Calculated properties

Task: estimate the r2SCAN meta-GGA result for monoclinic La3CoGa [#12].
Answer: magnitude of the Ga quadrupole coupling constant 16.1 MHz and highest zero-field quadrupole resonance frequency of the Ga nuclei 8.60 MHz